DFT results

BaAu6Ga2Ge2 (space group P-1) was studied in DFT (r2SCAN), where its electronic DOS at the Fermi energy equals 0.33 per eV per atom.
VW2Ir3 (space group Pmmm) was studied in DFT (r2SCAN), where its electronic DOS at the Fermi energy equals 0.57 per eV per atom.
Fe4 Ru1 V5 (space group P4/mmm) was studied in DFT (r2SCAN), where its electronic DOS at the Fermi energy equals 0.99 per eV per atom.
Al3 Ca2 In1 Zn4 (space group P$\bar{4}$m2) was studied in DFT (r2SCAN), where its electronic DOS at the Fermi energy equals 0.34 per eV per atom.
Br12 Cs4 K1 Mn3 (space group Im$\bar{3}$m) was studied in r²SCAN+U+rVV10, where its electronic DOS at the Fermi energy equals 0.32 per eV per atom.
Within DFT (r2SCAN), Ca2 In8 Ir1 (space group P4/mmm) is found to have an electronic DOS at the Fermi energy of 0.37 per eV per atom.
Al4 Y3 Zn2 (space group C2/m) was studied in DFT (r2SCAN), where its electronic DOS at the Fermi energy equals 0.51 per eV per atom.
Cu1 Ni4 Zn7 (space group P$\bar{1}$) was studied in DFT (r2SCAN), where its electronic DOS at the Fermi energy equals 0.41 per eV per atom.